Calculated properties

r2SCAN+U gives MnTiB₂O₆ in R3̄ a rms displacement along one axis at 0 K (Mn) of 0.044 Å, a rms displacement along one axis at 0 K (Ti) of 0.038 Å, a rms displacement along one axis at 0 K (B) of 0.051 Å and a rms displacement along one axis at 0 K (O) of 0.054 Å. r2SCAN+rVV10 gives Bi₂Sr₂Ba in P3̄m1 a rms displacement along one axis at 0 K (Ba) of 0.045 Å, a rms displacement along one axis at 0 K (Sr) of 0.048 Å and a rms displacement along one axis at 0 K (Bi) of 0.039 Å.